At the DFT-PBEsol level, a Ti_{Ge} center in Ge-I (charge state q = 0) (remark: from a small supercell, whose images affect the defect strongly) shows an interatomic separation r(Ti-Ge) for the 4 Ge atoms closest to Ti of 2.51 Å.